DFT results

Compound & Space group & Theory & Formation energy per atom [eV atom⁻¹] & experiment \\
\hline
trigonal Bi₄GeTe₇ & #164 & r2SCAN+rVV10 & -0.2 & formation enthalpy = -191 kJ/mol \\
Al2TeO6 & P42/mnm & HSE06 hybrid DFT & -2.2 & - \\
monoclinic BiScO₃ & - & r2SCANh & -2.5 & - \\
rhombohedral Sc₅Sb₄Se & #166 & r2SCAN+rVV10 & -1.3 & - \\